Task: estimate the RPBE result for Cl diffusion along the Σ5 (001) twist grain boundary in fcc Ir (remark: the same calculation in r2SCAN missed its lab check).
Answer: relative energy of substitutional Cl, referenced to the most stable Cl state there 0.30 eV, energy of the Cl_Ir–v_Ir pair above the most favourable Cl configuration there 0.00 eV and ΔE of the Cl interstitial or interstitialcy vs. the most stable Cl configuration there 1.94 eV